First-principles data

Y2AlAg (space group Fm-3m) | DFT-r2SCAN | mean density of states in a window of roughly ±0.2 eV centred on E_F 0.624 states/eV per atom | avg. Fermi velocity v_F 3.347 10⁵ m/s | Drude ħω_p (rms average over x, y and z) 3.098 eV | bulk resistivity × MFP, directional mean 20.91 10⁻¹⁶ Ω m²